Simulation summary

crystal & symmetry & functional & remark & result \\
\hline
TiYF6 & Fm-3m & r2SCAN & - & volume per atom 17.8 Å³/atom \\
PbGe2SSe2 & Imm2 & r2SCAN & - & unit-cell parameter a 3.943 Å; lattice constant b 5.755 Å; lattice parameter c 13.21 Å; density 6.011 g cm⁻³; mean NN distance 2.657 Å; min. S–1NN distance 2.753 Å \\
Nb2La2PbO9 & I4/mmm & HSE06 & - & density 6.915 g cm⁻³; mean NN distance 2.110 Å; unit-cell parameter a 3.949 Å; lattice parameter c 25.10 Å; mean distance d_avg of the 12 nearest atoms from the Pb site 2.793 Å \\
Ca4MgZn3Ge4 & Imm2 & HSE06 & doubtful: it includes the strain energy of another functional's geometry & heat of formation -0.52 eV/atom \\